Simulation summary

According to r2SCAN+rVV10 with HSE06 band edges, interstitial Se in Zr3Sn2Se8 in C2/m (in the growth that favours it most) (remark: further charges may be stable) has a formation energy in the 0 charge state with the Fermi level at the valence band maximum of 0.65 eV and a formation energy in the -2 charge state with the Fermi level at the valence band maximum of 3.03 eV.
According to r2SCAN+rVV10 with HSE06 band edges, a europium dopant on a lanthanum site (Eu_{La}) in LaSbS₂Br₂ in P2₁/c (Wyck. 4e, frac. coords 0.38 0.62 0.26, defect's lowest-energy growth limit) has a formation energy in the 0 charge state with the Fermi level at the valence band maximum of 0.39 eV and a formation energy in the -1 charge state with the Fermi level at the valence band maximum of 1.59 eV.